Simulation summary

Formula; Symmetry; Functional; ωp [eV]; Root-mean-square Fermi velocity [×10⁵ m/s]; Resistivity–mean free path product (ρλ) [×10⁻¹⁶ Ω m²]; Lowest Drude plasma frequency [eV]; Maximum plasma frequency [eV]; ρλ product along the best axis [×10⁻¹⁶ Ω m²]
Ga2Mn6C; P4/mmm; r2SCAN; 3.42; 3.43; 16.5; 3.21; 3.52; 15.8